compound	system	functional	remark	Cd 3d binding energy shift with respect to the pristine bulk [eV]
CdTe	pair made of a Te vacancy and a substitutional P impurity at the Te site (VTe–PTe), charge +1, atom: Cd with 1 P at 2.46 Å and 2 Te at 2.82 Å, 2.5 Å from the defect	HSE06 ΔSCF on r2SCAN geometries	such values missed their lab check, which had only other elements	0.33